Calculated properties

compound; system; method; remark; result
HfCp(NMe2)3 adsorbed on amorphous Si3N4 with 4.3 NH2 and 4.3 NH per nm²; coverage 0.86 per nm², intact; r²SCAN+rVV10; "one small patch, and a learned potential made the glass; the surface is metastable, as it has a lower form"; "smallest interatomic distance between non-bonded adsorbate Hf and surface H atoms 3.24 Å; largest Δd(Hf-C) on adsorption -0.040 Å; largest Δd(Hf-N) on adsorption 0.022 Å; largest Δd(C-N) on adsorption -0.012 Å"
Hf(NEtMe)4 adsorbed on α-cristobalite SiO2(101) with 2.4 OSiMe3 and 2.4 OH per nm²; coverage 0.61 per nm², intact; r²SCAN+rVV10; one of several forms of this termination; "smallest interatomic distance between non-bonded adsorbate Hf and surface H atoms 3.25 Å; largest Δd(Hf-N) on adsorption 0.011 Å"
HfCl4 adsorbed on H-terminated 4H-SiC(000-1), with one H on each top C atom; molecular adsorption, coverage 1.02 nm⁻²; r²SCAN+rVV10; -; "smallest interatomic distance between non-bonded adsorbate Hf and surface H atoms 3.20 Å; largest Δd(Hf-Cl) on adsorption 0.003 Å"
Hf(OMe)4 adsorbed on Si0.5Ge0.5(100)-(2×1), with one H on each dimer atom; molecular adsorption, coverage 0.82 nm⁻²; r²SCAN+rVV10; "one random arrangement of the alloy; at best metastable, as a reacted form is lower in r2SCAN+rVV10"; "smallest interatomic distance between non-bonded adsorbate Hf and surface H atoms 2.87 Å; largest Δd(Hf-O) on adsorption 0.042 Å; largest Δd(C-O) on adsorption 0.019 Å"
HfCp2Me2 adsorbed on Si(100)-(2×1), with one H on each dimer atom; molecular adsorption, coverage 0.85 nm⁻²; r²SCAN+rVV10; -; "smallest interatomic distance between non-bonded adsorbate Hf and surface H atoms 3.29 Å; largest Δd(Hf-C) on adsorption 0.012 Å"
HfCl4 adsorbed on Co(0001), with a full layer of H in fcc hollows; coverage 1.19 per nm², intact; r²SCAN+rVV10; -; "smallest interatomic distance between non-bonded adsorbate Hf and surface H atoms 3.56 Å; largest Δd(Hf-Cl) on adsorption 0.004 Å"